Calculated properties

Within PBEsol, the band of the umbrella of CH3 bonded to N (4 modes per cell) at the reacting site after the step Si-H* + HfCp(NMe2)3 → Si-Hf(C5H5)(NMe2)2* + HNMe2 on Si(100)-(2×1)-H phase with all dimers doubly occupied as H–Si–Si–H (cell area 1.2 nm²) (remark: not checked against measurements; the product may have lower forms; rough, from few k-points) is found to have an integrated IR absorption intensity per cell, summed over both in-plane polarisations of 34 km/mol.
The band of the O-H stretch of hydrogen-bonded OH bonded to Si (the 2nd highest in wavenumber of 3 such; one mode per cell) at the reacting site before the step O-H* + O-SiMe2(NMe2)* → (O)2SiMe2* + HNMe2 (earlier: SiMe2(NMe2)2 binds at O-H and loses NMe2 as HNMe2) on amorphous SiO₂ with 4.1 OH/nm² (cell area 1.5 nm²) was studied in PBEsol (remark: not checked against measurements; one small patch, and a learned potential made the glass; rough, from few k-points), where its integrated IR absorption intensity per cell, summed over both in-plane polarisations equals 2300 km/mol.
The band of the antisymmetric Si-N stretch of NH bonded to two Si (mixed with the bend of NH bonded to two Si; motion of the slab's own bonds; 9 modes per cell) on β-Si3N4(0001) with 6.0 F and 6.0 NH per nm² (cell area 1.5 nm²) was studied in PBEsol (remark: not checked against measurements), where its IR intensity per cell with the field normal to the surface equals 13 km/mol.